Computed values

With transition-state theory on optB88-vdW//r²SCAN+rVV10, we obtain for the reaction N-H* + HfCp(NMe2)3 → N-Hf(C5H5)(NMe2)2* + HNMe2 (HfCp(NMe2)3 = (cyclopentadienyl)tris(dimethylamido)hafnium) at a full inhibitor layer of hexafluoroacetylacetone (enol) (bound by Hhfac + NH2* → C5HO2F6* + NH3; 1.7 per nm²) on a-Si₃N₄ with 4.3 NH₂/nm² and 4.3 NH/nm² (1.16 nm² cell, gas at 10 Pa) (remark: not checked against measurements; an unconfirmed saddle; its edge-sharing tetrahedra may be unusually reactive; one patch of a glass that a learned potential made; the slab has a lower form; with estimated vibrations) an Arrhenius activation energy at 250 °C, relative to the adsorbed state of 1.86 eV, a decadic logarithm of the rate coefficient in s⁻¹ for reaction out of the adsorbed state at 250 °C of -6.9 and a base-10 logarithm of the reactive sticking coefficient, 250 °C of -21.0.

Calculations on the reaction [C2H3O2]* + Ru(tmm)(CO)3 → [C2H3O2]Ru(tmm)(CO)2* + CO (Ru(tmm)(CO)3 = tricarbonyl(trimethylenemethane)ruthenium) at a full inhibitor layer of acetic acid (bound by AcOH → C2H3O2* + ½ H2; 5.6 per nm²), less one molecule per cell, on clean (100) surface of TiN (1.78 nm² cell, gas at 10 Pa) with transition-state theory on r²SCAN+rVV10 (remark: not checked against measurements; an upper limit; from a constrained structure, not a true saddle; other bonds change too; the true top may be higher; with estimated vibrations) yield an Arrhenius activation energy at 250 °C, relative to the adsorbed state of 1.96 eV, a log10 of the prefactor of the reaction from the adsorbed state in s⁻¹ at 250 °C of 13.1, a decadic logarithm of the rate coefficient in s⁻¹ for reaction out of the adsorbed state at 250 °C of -5.8 and a base-10 logarithm of the reactive sticking coefficient, 250 °C of -13.1.

With transition-state theory on HSE06-D3(BJ)//r²SCAN+rVV10, we obtain for the reaction C5H13O2Si* + H2 → C5H14O2Si + H* at a full inhibitor layer of trimethoxy(propyl)silane (bound by Si(nPr)(OMe)3 + H* → SiC5H13O2* + CH4O; 1.6 per nm²) on a-Ta₂O₅ (4.7 OH/nm²) (1.27 nm² cell, gas at 10 Pa) (remark: r2SCAN+rVV10 missed its lab check on layers' densities and losses; one patch of a glass that a learned potential made; the slab has a lower form) an Arrhenius activation energy at 250 °C, relative to the adsorbed state of 2.32 eV, a decadic logarithm of the rate coefficient in s⁻¹ for reaction out of the adsorbed state at 250 °C of -11.1, a log k_b (base 10, backward reaction, s⁻¹) at 250 °C of 3.2, an Arrhenius desorption energy E_des of the gaseous product, T = 250 °C of 1.26 eV, a log10 of the rate coefficient for desorption of the gaseous product in s⁻¹ at 250 °C of 7.0 and a base-10 logarithm of the reactive sticking coefficient, 250 °C of -24.6.

Calculations on the reaction RuCp2 → C10H9Ru* + H* (by C-H scission; RuCp2 = bis(cyclopentadienyl)ruthenium) at a full inhibitor layer of butanal (bound by butanal → C4H7O* + ½ H2; 3.8 per nm²) on clean Ru(0001) (1.57 nm² cell, gas at 10 Pa) with transition-state theory on optB88-vdW//r²SCAN+rVV10 (remark: not checked against measurements; the inhibitors move aside, over an unknown barrier; with estimated vibrations) yield an Arrhenius activation energy at 250 °C, relative to the adsorbed state of 1.65 eV, a decadic logarithm of the rate coefficient in s⁻¹ for reaction out of the adsorbed state at 250 °C of -3.8, a log k_b (base 10, backward reaction, s⁻¹) at 250 °C of 0.1 and a base-10 logarithm of the reactive sticking coefficient, 250 °C of -13.3.

Calculations on the reaction O-H* + SiH3Me → O-SiH2Me* + H2 (SiH3Me = methylsilane) on methyl-functionalized amorphous SiO₂ (model of SiOCH) with 2.8 Si-CH₃/nm² and 1.4 OH/nm² (1.45 nm² cell, gas at 10 Pa) with transition-state theory on r²SCAN+rVV10 (remark: this method missed its lab check on sticking probabilities; one patch of a glass that a learned potential made; the slab may have a lower form) yield an Arrhenius activation energy at 250 °C, relative to the adsorbed state of 1.49 eV, a log10 of the prefactor of the reaction from the adsorbed state in s⁻¹ at 250 °C of 11.3, a decadic logarithm of the rate coefficient in s⁻¹ for reaction out of the adsorbed state at 250 °C of -3.0, a log k_b (base 10, backward reaction, s⁻¹) at 250 °C of -12.9 and a base-10 logarithm of the reactive sticking coefficient, 250 °C of -15.2.

With transition-state theory on optB88-vdW//r²SCAN+rVV10, we obtain for the reaction Ru(EtCp)2 → C14H17Ru* + H* (by C-H scission; Ru(EtCp)2 = bis(ethylcyclopentadienyl)ruthenium) at a full inhibitor layer of hexafluoroacetylacetone (enol) (bound by Hhfac → C5HO2F6* + ½ H2; 2.7 per nm²) on clean Cu(111) (1.48 nm² cell, gas at 10 Pa) (remark: not checked against measurements; the inhibitors move aside, over an unknown barrier; with estimated vibrations) an Arrhenius activation energy at 250 °C, relative to the adsorbed state of 1.45 eV, a decadic logarithm of the rate coefficient in s⁻¹ for reaction out of the adsorbed state at 250 °C of -0.1, a log k_b (base 10, backward reaction, s⁻¹) at 250 °C of 8.4 and a base-10 logarithm of the reactive sticking coefficient, 250 °C of -11.9.

With transition-state theory on rev-vdW-DF2//r²SCAN+rVV10, we obtain for the reaction O-H* + MoO2Cl2 → O-MoO2Cl* + HCl at a full inhibitor layer of (dimethylamino)trimethylsilane (bound by SiMe3(NMe2) + H* → SiC3H9* + C2H7N; 2.7 per nm²), less one molecule per cell, on amorphous Al2O3 with 7.2 OH per nm² (1.11 nm² cell, gas at 10 Pa) (remark: not checked against measurements; one patch of a glass that a learned potential made; the slab has a lower form; with estimated vibrations) an Arrhenius activation energy at 400 °C, relative to the adsorbed state of 0.69 eV, a decadic logarithm of the rate coefficient in s⁻¹ for reaction out of the adsorbed state at 400 °C of 8.1, a log k_b (base 10, backward reaction, s⁻¹) at 400 °C of 10.0 and a base-10 logarithm of the reactive sticking coefficient, 400 °C of -0.3.

With transition-state theory on r²SCAN+rVV10, we obtain for the reaction HfCl4 → HfCl3* + Cl* at a full inhibitor layer of trimethoxy(phenyl)silane (bound by SiPh(OMe)3 → SiC9H13O3* + ½ H2; 1.3 per nm²) on clean W(110) (1.48 nm² cell, gas at 10 Pa) (remark: not checked against measurements; with estimated vibrations) an Arrhenius activation energy at 250 °C, relative to the adsorbed state of 0.46 eV, a log10 of the prefactor of the reaction from the adsorbed state in s⁻¹ at 250 °C of 13.1, a decadic logarithm of the rate coefficient in s⁻¹ for reaction out of the adsorbed state at 250 °C of 8.7, a log k_b (base 10, backward reaction, s⁻¹) at 250 °C of -0.1 and a base-10 logarithm of the reactive sticking coefficient, 250 °C of 0.0.

With transition-state theory on HSE06-D3(BJ)//r²SCAN+rVV10, we obtain for the reaction [C4H9O3P]H* + Hf(NEtMe)4 → [C4H9O3P]Hf(NEtMe)3* + HNEtMe (Hf(NEtMe)4 = tetrakis(ethylmethylamido)hafnium) at a full inhibitor layer of butylphosphonic acid (bound by BuPO3H2 + OH* → PC4H10O3* + H2O; 3.3 per nm²), less one molecule per cell, on a-HfO₂ (6.7 OH/nm²) (1.19 nm² cell, gas at 10 Pa) (remark: not checked against measurements; an unconfirmed saddle; one patch of a glass that a learned potential made; with estimated vibrations) an Arrhenius activation energy at 250 °C, relative to the adsorbed state of 0.75 eV, a decadic logarithm of the rate coefficient in s⁻¹ for reaction out of the adsorbed state at 250 °C of 3.9 and a base-10 logarithm of the reactive sticking coefficient, 250 °C of -2.9.

Calculations on the reaction HfCl4 → HfCl3* + Cl* on wurtzite CoO(0001) with 5.7 bridging OH per nm² (a model of cobalt's native oxide) (1.40 nm² cell, gas at 10 Pa) with transition-state theory on HSE06-D3(BJ)//r²SCAN+rVV10 (remark: r2SCAN+rVV10 missed its lab check on sticking probabilities; includes a rearrangement of the surface) yield an Arrhenius activation energy at 250 °C, relative to the adsorbed state of 0.32 eV and a decadic logarithm of the rate coefficient in s⁻¹ for reaction out of the adsorbed state at 250 °C of 9.2.

Calculations on the reaction MoCl5 → MoCl4* + Cl* at a full inhibitor layer of pinacolborane (bound by HBpin → BC6H12O2* + ½ H2; 2.6 per nm²) on clean Mo(110) (1.54 nm² cell, gas at 10 Pa) with transition-state theory on rev-vdW-DF2//r²SCAN+rVV10 (remark: not checked against measurements; an unconfirmed saddle; each molecule is taken to wait as the bound ion; the adsorbed precursor is ionized, so this holds only at about one per cell; with estimated vibrations) yield an Arrhenius activation energy at 400 °C, relative to the adsorbed state of 1.74 eV, a decadic logarithm of the rate coefficient in s⁻¹ for reaction out of the adsorbed state at 400 °C of -1.0 and a log10(forward TOF / s⁻¹) at 400 °C, without the back reaction of -1.5.

With transition-state theory on ωB97M-V//r²SCAN+rVV10, we obtain for the reaction O-H* + MoO2Cl2 → O-MoO2Cl* + HCl at a full inhibitor layer of butanethiol (bound by BuSH + OH* → C4H9S* + H2O; 3.0 per nm²), less one molecule per cell, on monoclinic ZrO₂(1̄11), hydroxylated (4.5 bridging OH per nm²) (1.33 nm² cell, gas at 10 Pa) (remark: not checked against measurements; from a constrained structure, not a true saddle; the products lie above the transition state; with estimated vibrations) an Arrhenius activation energy at 400 °C, relative to the adsorbed state of 1.76 eV, a decadic logarithm of the rate coefficient in s⁻¹ for reaction out of the adsorbed state at 400 °C of 0.1 and a base-10 logarithm of the reactive sticking coefficient, 400 °C of -0.4.